Formula; System; Functional; Remark; Result
hydroxylated α-cristobalite SiO2(101) with 4.9 single silanols per nm²; "reaction O-Y(MeCp)2* + O3 → O-Y(MeCp)(MeCpO3)* (oxidant's insertion; following O-H* + Y(MeCp)3 → O-Y(MeCp)2* + MeCpH; the grafted Y is bonded to one O and one OH of the surface), 1.63 nm² cell"; RPBE//r²SCAN+rVV10; "not checked against measurements; an electron probably moves on adsorption; its electronic state is in doubt; one determinant describes ozone poorly; the surface has already gained unpaired spins"; forward reaction barrier from the adsorbed state 0.42 eV
(100) face of germanium in the 2×1 reconstruction, with each dimer passivated by one OH and one H and OH confined to one side of the row; etch step (*Ge)2(*GeH)Ge(OH) + HF(g) + HF(g) → (*Ge)2GeF(OH) + *GeH2 + HF(g) (HF breaking the Ge-Ge dimer bond, with a second HF as the proton's relay), at the Ge that starts bonded to O at 1.80, Ge at 2.44, Ge at 2.45 and Ge at 2.51 Å, whose 2.51 Å bond breaks, 1.28 nm² cell; rev-vdW-DF2//r²SCAN+rVV10; "r2SCAN+rVV10 missed its lab check on barriers; the relay never takes the proton"; "ΔE‡ relative to the adsorbed reactants 1.61 eV; relative TS energy (separated reactants = 0) -0.02 eV; ΔE‡_rev (from an intermediate) 1.29 eV"
porous OSG low-k dielectric (SiCOH) with Si:CH3 = 3:2 (represented by Si27C18O45H54); reaction Si-CH3 + CH3OH → Si-OCH3 + CH4 of one molecule with one Si-CH3 bond, at the bond with the lowest transition state found; r²SCAN+rVV10; "barely checked against measurements; the glass is a bond-switching model; probably about 0.2 eV too low, to judge by coupled cluster on molecules"; activation energy relative to the molecule's lowest-energy state next to the bond 2.04 eV
NH2/NH-terminated β-Si3N4(0001) (6.0 NH2/nm², 6.0 NH/nm²); etch step (*N)2(*NH)Si(OCH3) + HF(g) + H2O(g) → (*N)2(*NH)SiF + CH3OH(g) + H2O(g) (HF replacing OCH3, with H2O as the proton's relay), 1.50 nm² cell; HSE06-D3(BJ)//r²SCAN+rVV10; "r2SCAN+rVV10 missed its lab check on barriers; a lower path may exist; a proton is already shared or passed in the adsorbed state"; ΔE‡ relative to the adsorbed reactants 1.92 eV
otherwise H-covered 4H-SiC(0001); reaction H(g) + Cl* → HCl(g) (abstraction by a radical) at a surface Si atom, a neighbouring Si bears H, 0.98 nm² cell; ωB97M-V//r²SCAN+rVV10; r2SCAN+rVV10 missed its lab check on barriers; "forward reaction barrier from the adsorbed state 0.82 eV; saddle-point energy relative to the separated reactants 0.85 eV; ΔE‡_rev (adsorbed products) 0.51 eV"
GaN (10-10) surface, otherwise clean; reaction H* + H* → H2(g) (recombinative desorption) at two bonded surface atoms (B-H and N-H), 1.32 nm² cell; rev-vdW-DF2//r²SCAN+rVV10; r2SCAN+rVV10 missed its lab check on barriers; "energy barrier 1.98 eV; ΔE‡_rev (adsorbed products) 1.39 eV"
Si0.5Ge0.5(100)-2×1 with one H saturating the dangling bond of each dimer atom; "etch step (*Ge)(*Si)SiF2 + HF(g) + H2O(g) → (*Ge)SiF3 + *SiH + H2O(g) (HF breaking the Si-Si back bond, with H2O as the proton's relay; once the site has reacted with 1 HF), at the Si that starts bonded to F at 1.60, F at 1.61, Si at 2.35 and Ge at 2.39 Å, whose 2.35 Å bond breaks, 1.22 nm² cell"; r²SCAN+rVV10; "this method missed its lab check on barriers; a lower path may exist; one random arrangement of the alloy"; "ΔE‡ relative to the adsorbed reactants 1.19 eV; relative TS energy (separated reactants = 0) 0.32 eV; ΔE‡_rev (adsorbed products → TS) 1.77 eV"
(100) HfF4 surface; ligand transfer F* + GaCl3 → Cl* + GaFCl2, which hands Cl to a top Hf atom (originally bonded to 6 F), 1.52 nm² cell; RPBE//r²SCAN+rVV10; "r2SCAN+rVV10 missed its lab check on barriers; a higher saddle may lie on the way"; "intrinsic barrier from the adsorbed state 0.54 eV; transition-state energy vs. reactants at infinite separation 0.58 eV; barrier for the reverse step, starting from the adsorbed products 0.09 eV; overall energy barrier, desorption included (largest energy rise from any state to any later state) 0.69 eV"
Si(100)-(2×1), with one Cl on each dimer atom; "etch step (*Si)2(*SiCl)SiCl → the surface without it + SiCl2(g) (SiCl2 leaving, with its neighbour's Cl; doped with P; P in place of a subsurface Si, two bonds from the site), 1.18 nm² cell"; HSE06-D3(BJ)//r²SCAN+rVV10; "r2SCAN+rVV10 missed its lab check on barriers; a state is metallic, and so sensitive to the k-mesh; for the first to leave a perfect terrace; for very heavy doping, and the dopant's effect is uncertain by about 0.1 eV; its electronic state is in doubt; the products lie above the transition state; the saddle covers only part of the step"; "activation energy Ea 3.83 eV; overall activation energy (maximum energy rise from any state to any later state, desorption included) 5.04 eV"
(10-10) face of AlN with all outermost Al singly NH2-terminated and all outermost N singly H-terminated; "reaction N-H* + N-Al(NH2)2* → (N)2Al(NH2)* + NH3 (condensation; following N-H* + AlMe3 → N-AlMe2* + CH4 and then N-AlMe2* + NH3 → N-AlMe(NH2)* + CH4 and then N-AlMe(NH2)* + NH3 → N-Al(NH2)2* + CH4; the grafted Al is bonded to one N and one NH2 of the surface), 0.93 nm² cell"; rev-vdW-DF2//r²SCAN+rVV10; "not checked against measurements; may be largely strain"; "energy barrier 0.53 eV; ΔE‡_rev (adsorbed products → TS) 0.24 eV"
a-SiO2 with OH:Si = 1:6 (Si36O75H6 cell); reaction Si-O + H2S → Si-SH + H-O of one molecule with one Si-O bond, at the bond with the lowest transition state found; rev-vdW-DF2 on r²SCAN+rVV10 geometries; "barely checked against measurements; the glass is a bond-switching model; probably about 0.2 eV too low, to judge by coupled cluster on molecules"; activation energy relative to the molecule's lowest-energy state next to the bond 1.22 eV
H-precovered GaN(0001), reaction site excepted; "reaction B(C2H5)3(g) + NH2* → NH(B(C2H5)2)* + C2H6(g) (exchange with a surface group; the two bonds swap partners) at a surface Ga atom, H on three top atoms in four, a neighbouring Ga bears H, 1.05 nm² cell"; r²SCAN+rVV10; "not checked against measurements; the surface rearranged as it relaxed"; "transition-state energy relative to an intermediate 1.64 eV; saddle-point energy relative to the separated reactants -0.35 eV; ΔE‡_rev (adsorbed products) 1.19 eV"
adsorbate-free InAs(001)-β2(2×4); "reaction PH3(g) → PH2* + H* (dissociative adsorption; PH2 goes to the In atom and H to the As atom) at a threefold atom at the trench's edge and the dimer atom that it bears (bare In and bare As), 2.96 nm² cell"; RPBE//r²SCAN+rVV10; r2SCAN+rVV10 missed its lab check on barriers; "forward reaction barrier from the adsorbed state 1.08 eV; saddle-point energy relative to the separated reactants 0.99 eV; reverse barrier 1.03 eV"
bare monoclinic ZrO2(001); "etch step *ZrBr2 + HBr(g) → *ZrBr2-Br + H (on 1 O), where Br is shared with Zr (HBr splitting its H-Br bond; once the site has reacted with 2 HBr), 1.07 nm² cell"; HSE06-D3(BJ)//r²SCAN+rVV10; "not checked against measurements; a barrierless path may exist; the molecule first splits at other atoms; the saddle may be that of another motion; the surface is metastable, as it has a lower form"; "ΔE‡ relative to the adsorbed reactants 1.09 eV; relative TS energy (separated reactants = 0) 0.55 eV; effective barrier (largest energy rise from an earlier to a later state along the pathway) 1.09 eV"
bare InP(110); "etch step *InCl + HCl(g) → *InCl-Cl + H (on 1 P), where Cl is shared with In (HCl splitting its H-Cl bond; once the site has reacted with 1 HCl), 1.47 nm² cell"; RPBE//r²SCAN+rVV10; "not checked against measurements; a higher saddle may lie on the way; the saddle covers only a later part of the step"; "ΔE‡ relative to the initial state 0.64 eV; transition-state energy vs. reactants at infinite separation -0.33 eV"
bare Co(0001); "reaction WF5* → WF4* + F* (further dissociation; following WF6 → WF5* + F*; the grafted W is bonded to five Co of the surface), 0.84 nm² cell"; rev-vdW-DF2//r²SCAN+rVV10; not checked against measurements; "energy barrier 0.11 eV; reverse barrier 0.36 eV"
unpassivated GaAs(110) surface; "etch step (*As)2(*AsH)GaCl → the surface without it + GaCl(g) (GaCl leaving; once the site has reacted with 1 HCl), 1.35 nm² cell"; rev-vdW-DF2//r²SCAN+rVV10; "not checked against measurements; a spin crossing wasn't calculated; a structure isn't fully relaxed; it's only for a move to another site; the saddle may be that of another motion"; "activation energy Ea 2.27 eV; ΔE‡_rev (adsorbed products → TS) 1.01 eV"
hydroxylated α-Al2O3(0001), with 15.3 bridging OH per nm²; reaction CoCp(CO)2 → Co(C5H5)(CO)* + CO (neutral ligand's displacement), 1.37 nm² cell; RPBE//r²SCAN+rVV10; "not checked against measurements; a spin crossing wasn't calculated; a structure isn't fully relaxed; its electronic state is in doubt"; "forward reaction barrier from the adsorbed state 2.12 eV; saddle-point energy relative to the separated reactants 2.36 eV; ΔE‡_rev (adsorbed products) 0.17 eV"
pristine tetragonal SrTiO3(001) with SrO termination; etch step CH3F(g) → CH3 (on 1 O) + F (on 2 Sr), with the surface's Ti-O parted (CH3F breaking its C-F bond), 1.21 nm² cell; rev-vdW-DF2//r²SCAN+rVV10; not checked against measurements; "intrinsic barrier from the adsorbed state 1.71 eV; transition-state energy vs. reactants at infinite separation 1.34 eV; reverse barrier 2.95 eV"
amorphous HfSiO4; reaction Si-O + CH3OH → Si-OCH3 + H-O of one molecule with one Si-O bond, mean over 3 typical bonds; r²SCAN on r²SCAN+rVV10 geometries; "barely checked against measurements; a learned potential made the glass; probably about 0.2 eV too low, to judge by coupled cluster on molecules; the search is unsure in glasses with a metal; at some sites the attacked bond doesn't fully break; at some sites a higher saddle may lie on the way; at some sites it includes the molecule's move from another atom, where it may react more easily"; activation energy relative to the molecule's lowest-energy state next to the bond 1.62 eV
clean GaSb(110); "reaction H2O(g) → OH* + H* (dissociative adsorption; OH goes to the Ga atom and H to the Sb atom) at two bonded surface atoms (bare Ga and bare Sb), 1.58 nm² cell"; ωB97M-V//r²SCAN+rVV10; r2SCAN+rVV10 missed its lab check on barriers; "forward reaction barrier from the adsorbed state 1.73 eV; saddle-point energy relative to the separated reactants 0.91 eV; reverse barrier 0.90 eV"
bare Au(111); reaction SiH4 → SiH3* + H* (dissociative adsorption), 1.16 nm² cell; rev-vdW-DF2//r²SCAN+rVV10; r2SCAN+rVV10 missed its lab check on barriers; "forward reaction barrier from the adsorbed state 0.51 eV; saddle-point energy relative to the separated reactants 0.28 eV; reverse barrier 0.43 eV; overall reaction barrier, maximum energy rise from any state to a subsequent state 0.51 eV"
a-Si:H (10% H, H12Si108 cell); reaction Si-H + HBr → Si-Br + H2 of one molecule with one Si-H bond, at one 1.49 Å bond picked for a low transition state, with the attacked Si bonded to H at 1.49, Si at 2.37, Si at 2.42 and Si at 2.48 Å, and the leaving H to 1 Si; r²SCAN on r²SCAN+rVV10 geometries; "barely checked against measurements; a learned potential made the glass; other bonds change too; probably about 0.2 eV too low, to judge by coupled cluster on molecules; the highest of 3 saddles; a higher saddle may lie on the way; the gap nearly closes, so one determinant may be unreliable"; activation energy relative to the molecule's lowest-energy state next to the bond 0.47 eV
hydroxylated bixbyite In2O3(111), with 3.4 bridging OH per nm²; "reaction O-SnBr3* + H2O → O-SnBr2(OH)* + HBr (co-reactant's ligand exchange; following O-H* + SnBr4 → O-SnBr3* + HBr; the grafted Sn is bonded to one O and one OH of the surface), 1.78 nm² cell"; RPBE//r²SCAN+rVV10; "r2SCAN+rVV10 missed its lab check on barriers; a higher saddle may lie on the way; a lower path may exist; the barrier may be largely the molecule's release from another site"; "forward reaction barrier from the adsorbed state 1.32 eV; saddle-point energy relative to the separated reactants 0.87 eV; ΔE‡_rev (adsorbed products) 0.13 eV; overall activation energy, largest rise from any state to a later one, with desorption included 1.32 eV"